DFT results

- amorphous In-Ga-Zn-O (In:Ga:Zn = 2:3:1), O atom (neighbours Ga at 1.87 Å (which has 3 O), Ga at 1.89 Å (4 O), Ga at 1.91 Å (4 O); 3.02 Å from the defect) at an O vacancy (charge +1; the missing O was bonded to 1 In and 2 Ga; nearest metals Ga at 1.7 Å, In at 2.1 Å, Ga at 2.6 Å, Ga at 2.6 Å and Ga at 3.4 Å): r²SCAN (remark: a learned potential made the glass; this form is never the stable one in HSE06) s-orbital spin population in the atom's PAW sphere 0.007 electrons, n_p↑ − n_p↓ within the atomic PAW sphere 0.031 electrons
- bare Cu(111), reaction Ru(EtCp)(dmpd) → Ru(EtCp)* + dmpd* (Ru(EtCp)(dmpd) = (2,4-dimethylpentadienyl)(ethylcyclopentadienyl)ruthenium), 0.88 nm² cell: optB88-vdW//r²SCAN+rVV10 (remark: r2SCAN+rVV10 missed its lab check on barriers; a higher saddle may lie on the way; a structure isn't fully relaxed; crowded by its periodic images; the saddle covers only part of the step) reaction barrier from the adsorbed state 1.51 eV, transition-state energy relative to the separated reactants 0.36 eV
- La3Ni2B2N3 in I4/mmm, r2SCAN structure: PBEsol + Boltzmann transport with a constant relaxation time (remark: the same calculation in r2SCAN missed its lab check on Hall coefficients for a constant mean free path; so anisotropic that a polycrystal's value can lie far from the mean) low-field ordinary Hall constant at 295 K for a field applied along the a direction (positive if hole-like) -4.99 ×10⁻¹⁰ m³/C, ordinary Hall resistivity per unit field ρ_H/B at 295 K for weak B along c (negative for electron-like conduction) -1.76 ×10⁻¹⁰ m³/C, orientation-averaged normal Hall coefficient at 295 K (low field, negative for n-type conduction) -3.91 ×10⁻¹⁰ m³/C
- (2×1) Si(100) with one fluorine atom chemisorbed on each atom of the surface dimers, etch step (*Si)SiF3 + H2O(g) → *SiH + SiF3(OH)(g) (H2O breaking the last Si-Si back bond; once the site has reacted with 2 F2), lateral cell size: 1.18 nm²: HSE06-D3(BJ)//r²SCAN+rVV10 with a ωB97M-V cluster correction (remark: r2SCAN+rVV10 missed its lab check on barriers; a higher saddle may lie on the way; may include the relief of strain in an etched pit; the saddle covers only a later part of the step; the saddle covers only part of the step) backward activation energy E_a,b (adsorbed products as reference) 2.09 eV
- anatase titanium dioxide, Cu_Ti, charge -1, spin 1, about D2d symmetry, nucleus: Ti with 6 O at 1.87 to 1.98 Å, 3.74 Å from the atom with the most spin, mean of 4 alike: r²SCAN on HSE06 geometries (remark: not checked against measurements) nuclear quadrupole coupling constant C_Q of ⁴⁷Ti -9.21 MHz
- cadmium telluride in F4̄3m, #216, cleavage on the (111) plane: r²SCAN (remark: this method missed its lab check; may depend on the slab's thickness; leaves out plastic flow and lattice trapping) mode I critical stress intensity factor from the Griffith criterion, minimized over crack-front directions 0.183 MPa m^0.5, maximum Griffith mode-I fracture toughness over crack-front directions 0.186 MPa m^0.5
- reaction Ni(CH3N(CH2)CH2CH(CH3)O)(dmap)* → Ni(dmap)* + CH3N(CH2)CH2CH(CH3)O* on Ni-terminated δ-Ni2Si(100) (axes b < a < c), dmap: 1-dimethylamino-2-propoxide: rev-vdW-DF2 (remark: this method puts whole depositions too far uphill) reaction energy for separately adsorbed reactants and products -0.85 eV
- tetragonal P42/nmc ZrO₂ with Sc and V substituting 6.25% and 6.25% of the cations, respectively, relaxed lattice parameters and positions (zero stress), one Zr₂₈Sc₂V₂O₆₄ SQS, no configurational averaging: r²SCAN (remark: not checked against measurements; the tetragonal cell is distorted, and is tetragonal only on average; the cell is held, and may deform if free) mean high-frequency relative permittivity 5.12
- amorphous In-Ga-Zn oxide (In:Ga:Zn = 3:2:1), O atom (neighbours In at 2.13 Å (which has 4 O), In at 2.25 Å (5 O), In at 2.27 Å (5 O), In at 2.39 Å (6 O), In at 2.63 Å (4 O); 3.08 Å from the defect) at an O vacancy holding one H (charge -1; as H on metal; the missing O was bonded to 2 In and 1 Zn; nearest metals In at 2.0 Å, Zn at 2.3 Å, In at 2.5 Å, Ga at 2.8 Å and Ga at 3.4 Å): r²SCAN (remark: not checked against measurements; a learned potential made the glass; it may ionize in a larger cell; metals trap two of the electrons, and in HSE06 such forms are almost never as stable as charge +1; without the cell's charged background, about 0.2 eV higher per unit of positive charge; with the core hole its sign may differ) O 1s binding energy shift without final-state effects, relative to the O average in the defect-free film -0.14 eV, initial-state contribution to the O 1s binding energy shift, referenced to the same atom with no defect present -0.67 eV
- reaction Ti(CH3)Cl3(g) + 4 Si2Cl6(g) + 2 H2(g) → TiSi2(s) + 6 SiCl4(g) + CH4(g) + 3 HCl(g): optB88-vdW//rev-vdW-DF2 (remark: this method missed its lab check, putting depositions too far uphill) reaction energy without zero-point or thermal corrections 1.59 eV, free energy of reaction, ΔG_r, at 200 °C and a partial pressure of 1 bar for each gas 0.08 eV, free energy of reaction, ΔG_r, at 300 °C and a partial pressure of 1 bar for each gas -0.23 eV, free energy of reaction, ΔG_r, at 400 °C and a partial pressure of 1 bar for each gas -0.52 eV
- the asymmetric 57° grain boundary (6 -1 -5 -9)/(-2 5 -3 -11) in hcp Ru: PBEsol (remark: not checked against measurements) E_GB 2.22 J/m²
- gaseous AlMe2(PH3)⁺, singlet, cation of: dimethyl(phosphine)aluminium: ωB97X-D3(BJ) q_Hirshfeld(Al) 0.68 e, charge per CH3 ligand (Hirshfeld) -0.07 e, Hirshfeld (stockholder) charge on the phosphane ligand 0.47 e
- L12 Al3Zr in Pm-3m, r2SCAN structure: LAK + Boltzmann transport with a constant mean free path (remark: the same calculation in r2SCAN missed its lab check) normal Hall coefficient at 295 K (low field, negative for n-type conduction) -2.46 ×10⁻¹⁰ m³/C
- CuAl2 in I4/mcm, P trapped at a vacancy of Cu: r²SCAN+rVV10 on rescaled r²SCAN geometries (remark: not checked against measurements) log10 of the vacancy-to-host-atom ratio at which half of the phosphorus is trapped at 100 °C -18.3, log10 of the vacancy-to-host-atom ratio at which half of the phosphorus is trapped at 400 °C -10.3, log10 of the vacancy-to-host-atom ratio at which half of the phosphorus is trapped at 800 °C -6.6
- Cl on O's site in amorphous InGaZnO4 of low density (5.24 g/cm³), at an O site originally bonded to Ga at 1.86 Å, Ga at 1.90 Å, Zn at 2.03 Å, Zn at 2.27 Å: HSE06 (remark: a learned potential made the glass; not checked against measurements; one site in one model; the ion has left its site, so it's more like an interstitial near a neutral vacancy; a lower form of another sort isn't counted) transition level (-/+) below E_c -0.19 eV
- surface reaction ScI₃(ads) + Al(ads) → ScI₂(ads) + AlI(ads) on Al/Sc-terminated Al₃Sc(111): rev-vdW-DF2 stretched Sc-I bond length in the TS geometry (bond breaking) 4.82 Å, I–Al distance in the transition state, forming bond 2.56 Å, ν‡ (magnitude of the imaginary frequency, fixed slab) 18 1/cm, transition-state net Bader charge of the adsorbate -0.15 e, ΔE_ZPE‡ for the forward reaction 0.00 eV